r²SCAN run on amorphous InGaZnO4 of low density (5.53 g/cm³), O atom (bonded to 2 Ga and 1 Zn at 1.82 to 2.03 Å) (the higher in coupling of 2 such), defect-free, quenched sample 8 (remark: such values missed their lab check; a learned potential made the glass) finished: ¹⁷O NMR quadrupolar coupling parameter C_Q = 5.30 MHz, asymmetry parameter η of the electric field gradient tensor = 0.75